Computed values

ZrMg2O4 (No. 74), ε_[010] = +3%, uniaxial by DFT-PBEsol → longest O–neighbour distance in the first coordination sphere 2.128 Å, ⟨ε_⊥⟩ -0.918 %
WNb2TaO8 (No. 2), ε_[010] = -2%, uniaxial by DFT-r2SCAN → longest O–neighbour distance in the first coordination sphere 2.098 Å, ⟨ε_⊥⟩ 0.517 %
brookite TiO2 (No. 61), (010) in-plane biaxial strain of +1.6% by DFT-PBEsol → longest O–neighbour distance in the first coordination sphere 2.068 Å, lattice strain Δd/d_0 of the (010) planes -1.799 %
ZrTi3O8 (P1), +1% biaxial strain in the (001) plane by DFT-PBE → longest O–neighbour distance in the first coordination sphere 2.181 Å, lattice strain Δd/d_0 of the (001) planes -0.988 %
Nb2O5 (No. 59), (010) in-plane biaxial strain of -2% by DFT-PBEsol → longest O–neighbour distance in the first coordination sphere 2.229 Å, lattice strain Δd/d_0 of the (010) planes 1.767 %
Ta2O5 (No. 25) by DFT-PBE → longest O–neighbour distance in the first coordination sphere 2.158 Å
monoclinic HfO2 (P21/c), at 9 GPa by DFT-PBEsol → longest O–neighbour distance in the first coordination sphere 2.172 Å, ΔV/V -5.029 %
In2O3 (Pbca), +3% biaxial strain in the (001) plane by DFT-PBE → longest O–neighbour distance in the first coordination sphere 2.390 Å, lattice strain Δd/d_0 of the (001) planes -2.800 %